[rev-vdW-DF2] pseudomorphic Nb on Mg(0001) (remark: the same calculation in r2SCAN+rVV10 missed its lab check on wetting): energy per atom to add monolayer 1 from the unstrained bulk metal (negative if it wets) = 1.85 eV, energy per atom to add monolayer 2 from the unstrained bulk metal = -0.30 eV, energy per atom to add monolayer 3 from the unstrained bulk metal = 0.23 eV, change in surface energy from the first monolayer, against the bulk metal = 3.36 J/m², energy per atom to bury the first monolayer under the substrate's top layer = -0.75 eV
[HSE06-D3(BJ)//r2SCAN+rVV10] hydroxylated wurtzite ZnO(10-10), with 3.0 terminal OH, 3.0 bridging OH and 3.0 H2O per nm², reaction O-H* + ZrCl4 → O-ZrCl3* + HCl (first ligand exchange), 1.34 nm² cell (remark: r2SCAN+rVV10 missed its lab check on barriers; other bonds change too; the saddle may be that of another motion): activation barrier (from the adsorbed state) = 1.30 eV, transition-state energy (relative to the separated reactants) = -1.05 eV, reverse barrier (from the adsorbed products) = 0.08 eV
[HSE06-D3(BJ)//r2SCAN+rVV10] amorphous HfO2 with 6.7×10¹⁴ OH/cm², full inhibitor layer of pyridine (bound by pyridine → pyridine*), 1.19 nm² cell, 1.7 molecules per nm² (remark: r2SCAN+rVV10 missed its lab check on layers' densities and losses; one more molecule would fit; one patch of a glass that a learned potential made; this layer may not form): mean reaction energy per molecule = -1.18 eV, reaction energy of putting back the most weakly held molecule = -0.88 eV
[optB88-vdW//rev-vdW-DF2] cyclo-C(CCH3)CCCHCH/NiSi(111) (Ni/Si termination) (remark: the same calculation in rev-vdW-DF2 missed its lab check): formation energy (against CH4(g) and H2(g)) = 7.10 eV
[HSE06 on r2SCAN geometries] low-density non-crystalline InGaZnO4 (mass density 5.53 g/cm³), O atom (bonded to 3 In and 1 Zn; 3.32 Å from the defect) at interstitial H (charge -1; as H on metal; nearest metals In at 1.7 Å, Zn at 2.7 Å, In at 2.7 Å, Zn at 3.9 Å and Ga at 3.9 Å) (remark: such values missed their lab check; a learned potential made the glass; usually not the lowest form at this charge; includes a lasting rearrangement of the glass): quadrupole coupling C_Q of ¹⁷O = 1.74 MHz
[r2SCAN + T-matrix and Boltzmann transport] 2H-AlN, aluminum-site vanadium, neutral, 2 unpaired electrons, 1e20 defects/cm³, averaged over directions (remark: this method missed its lab check; leaves out scattering by the defect's spin or reorientation): reduction of the lattice thermal conductivity at 300 K = 44 %, added thermal resistivity at 300 K = 2.3 m K/kW
[ωB97X-D3(BJ)] gaseous MoF6, name: molybdenum hexafluoride: Hirshfeld charge on the Mo atom = 1.15 e, Hirshfeld charge on each F atom = -0.19 e
[LAK on r2SCAN geometries] amorphous In2O3, O atom (bonded to 3 In; 3.72 Å from the defect) at interstitial H (charge -1; as a hydroxyl; nearest metals In at 2.9 Å, In at 2.9 Å, In at 2.9 Å, In at 3.0 Å and In at 3.0 Å) (remark: such values missed their lab check; a learned potential made the glass; it may ionize in a larger cell; metals trap two of the electrons, and in HSE06 such forms are almost never as stable as charge +1; includes a lasting rearrangement of the glass): quadrupole coupling C_Q of ¹⁷O = 5.47 MHz
[HSE06 (partly with r2SCAN force constants) + T-matrix and Boltzmann transport] diamond cubic Si [Fd-3m], interstitial Fe, neutral, 2 unpaired electrons, 1e20 defects/cm³ (remark: the same calculation in r2SCAN missed its lab check; leaves out scattering by the defect's spin or reorientation; from a small supercell, whose images affect the defect strongly): lattice thermal conductivity at 300 K (with only the defect's force-constant change, as if it had no mass) = 147 W/(m K)
[CCSD(T)//ωB97X-D3(BJ)] dissociative electron ionisation of an isolated RuF2Cl molecule giving neutral RuF2, Cl⁺ and 2 outgoing electrons (remark: not checked against measurements): thermochemical threshold energy at 0 K = 15.25 eV
[r2SCAN on HSE06 geometries] α-Al2O3 [No. 167], nitrogen-hydrogen pair (N_{O}–H_{i}), charge +1, spin 1/2, about C1 symmetry, nucleus: O with 4 Al at 1.86 to 1.99 Å, 2.74 Å from the atom with the most spin (remark: in a test radical the isotropic part was over 25% off the all-electron value): isotropic ¹⁷O hyperfine coupling a = -8.30 MHz, axial ¹⁷O hyperfine coupling b (A∥ = a + 2b) = -8.65 MHz
[ωB97M-V with measured sublimation enthalpies] solid molybdenum formation via MoCl5(g) + 5/2 CH3CH(CH3)OH(g) → Mo(s) + 5/2 CH3C(CH3)O(g) + 5 HCl(g) (remark: this method missed its lab check): reaction enthalpy at 298 K = 0.41 eV
[ωB97M-V/C-PCM//B3LYP-D4] the aqueous cleavage of the Si-O bond of Si(OH)2-O in the ring Si(OH)2O(Si(OH)2O)3 (a cluster model of SiO2) by F⁻, 3 further explicit waters, etchant at 1 mol/L, associative path (remark: this method missed its lab check): Gibbs energy of the reactant complex relative to the separated reactants (25 °C) = -26.1 kJ/mol, Gibbs energy of the first transition state relative to the separated reactants (Si-F forms, 25 °C) = 5.8 kJ/mol, Gibbs energy of the intermediate relative to the separated reactants (adduct, 25 °C) = -9.5 kJ/mol, Gibbs energy of the second transition state relative to the separated reactants (Si-O breaks, 25 °C) = 25.3 kJ/mol, Gibbs energy of the product complex relative to the separated reactants (25 °C) = -5.3 kJ/mol
[vdW-DF2] MoO2Cl2 on θ = 0.25 ML O (hcp hollows, 2×2) on Ru(0001), coverage 0.99 per nm², intact (remark: at best metastable, as a reacted form is lower in r2SCAN+rVV10): shortest bond from adsorbate Mo to surface O = 2.03 Å
[scalar-relativistic MP2] an isolated pair of neutral Y and Hg atoms, lowest electronic state found, relative to the separate atoms (remark: not checked against measurements): interaction energy (3 Å apart) = -0.145 eV
[DFT-LDA] anatase-type TiO2 with Ti-site co-doping by 1 Sc and 1 Sb per 8 formula units, lowest arrangement found, stress-free, space group Cm, the ideal anatase cell's axes a ≤ b (remark: not checked against measurements): lattice constant a = 3.780 Å, lattice constant b = 3.784 Å, lattice constant c = 9.669 Å, volume per formula unit = 34.57 Å³, largest deviation of a cell angle from 90° = 0.1 degrees